We ran hybrid DFT (HSE06) on As₂Ba₂Hg (space group Cmc2₁) (-2.4% (001) biaxial strain, out-of-plane dimension fixed) and found that its mean distance to the nearest neighbour is 2.931 Å, its shortest distance from Ba to its first shell of neighbours is 3.164 Å and its longest distance from Ba to its first shell of neighbours is 3.443 Å.
We ran DFT (r2SCAN) on Au₅Zn₃ (space group P4/mmm) (+1.5% (001) biaxial strain, out-of-plane dimension fixed) and found that its mean distance to the nearest neighbour is 2.721 Å, its shortest distance from Au to its first shell of neighbours is 2.697 Å and its longest distance from Au to its first shell of neighbours is 3.286 Å.
We ran DFT (r2SCAN) on Pt₄Si₅V (space group P3m1) (+2.4% (0001) biaxial strain, out-of-plane dimension fixed) and found that its mean distance to the nearest neighbour is 2.470 Å, its shortest distance from Pt to its first shell of neighbours is 2.412 Å and its longest distance from Pt to its first shell of neighbours is 2.898 Å.
We ran DFT (r2SCAN) on ordered Zn₀.₅Hg₀.₅S₀.₂₅Se₀.₇₅ (space group R3m) (lattice fixed to that of Cd₂Hg₂SSe₃) and found that its mean distance to the nearest neighbour is 2.572 Å and its mean distance from the Zn site to its 4 nearest neighbours is 2.565 Å.
When Pb2Si6C7Ge (space group R3m) (on the lattice of Sn2Si6C7Ge) is calculated with DFT (r2SCAN), the mean distance to the nearest neighbour is 1.948 Å and the mean distance from the Pb site to its 4 nearest neighbours is 2.158 Å.
We ran hybrid DFT (HSE06) on Ba₅S₆Sn (space group C2/m) (+3% (100) biaxial strain, out-of-plane dimension fixed) and found that its mean distance to the nearest neighbour is 3.166 Å, its shortest distance from Ba to its first shell of neighbours is 3.196 Å and its longest distance from Ba to its first shell of neighbours is 3.329 Å.
We ran DFT (PBEsol) on silver indium telluride (space group P3m1) (+1.6% (0001) biaxial strain, out-of-plane dimension fixed) and found that its mean distance to the nearest neighbour is 2.770 Å, its shortest distance from Te to its first shell of neighbours is 2.728 Å and its longest distance from Te to its first shell of neighbours is 2.938 Å.
We ran DFT (r2SCAN) on SnSiO4 (space group P312) (+3% biaxial strain in the (0001) plane, other dimensions held) and found that its mean distance to the nearest neighbour is 1.772 Å, its shortest distance from Si to its first shell of neighbours is 1.613 Å and its longest distance from Si to its first shell of neighbours is 1.651 Å.
When Al₄Co₅Cu (space group P4/mmm) (lattice fixed to that of Ir₅CuAl₄) is calculated with DFT (PBEsol), the mean distance to the nearest neighbour is 2.570 Å and the mean distance from the Co site to its first shell of neighbours is 2.674 Å.
When Mo₄Si₃W (space group I4/mcm) (strained +1.5% in shear between [100] and [001]) is calculated with DFT (r2SCAN), the mean distance to the nearest neighbour is 2.510 Å, the shortest distance from Si to its first shell of neighbours is 2.468 Å and the longest distance from Si to its first shell of neighbours is 2.841 Å.
When Nb₃W₂ (space group C2/m) (lattice fixed to that of V₃W₂) is calculated with DFT (r2SCAN), the mean distance to the nearest neighbour is 2.616 Å and the mean distance from the Nb site to its first shell of neighbours is 2.786 Å.
We ran HSE06+D3 on AlSbSe (space group P2₁/m) (lattice fixed to that of AlBiSe) and found that its mean distance to the nearest neighbour is 2.509 Å and its mean distance from the Sb site to its 3 nearest neighbours is 2.773 Å.
When Al4Ge4Te3S (space group Pm) (on the lattice of Ga4Ge4Te3S) is calculated with r2SCAN+D3(BJ), the mean distance to the nearest neighbour is 2.470 Å and the mean distance from the Al site to its 4 nearest neighbours is 2.546 Å.
We ran DFT (r2SCAN) on C₃Ti₂Zr₂ (space group C2/m) (strained +3% in shear between [001] and [010]) and found that its mean distance to the nearest neighbour is 2.169 Å, its shortest distance from Zr to its first shell of neighbours is 2.292 Å and its longest distance from Zr to its first shell of neighbours is 2.411 Å.
When CoNi5 (space group C2/m) (+2% biaxial strain in the (001) plane, other dimensions held) is calculated with DFT (PBEsol), the mean distance to the nearest neighbour is 2.461 Å, the shortest distance from Ni to its first shell of neighbours is 2.461 Å and the longest distance from Ni to its first shell of neighbours is 2.505 Å.
When GeTiV (space group I4/mmm) (strained +2.25% in shear between [100] and [001]) is calculated with DFT (r2SCAN), the mean distance to the nearest neighbour is 2.575 Å, the shortest distance from Ge to its first shell of neighbours is 2.586 Å and the longest distance from Ge to its first shell of neighbours is 2.636 Å.